Calculated properties

Calculations on HgTlAs3O6 (space group R3) with PBEsol yield a static ε$_{r}$ of 13.0.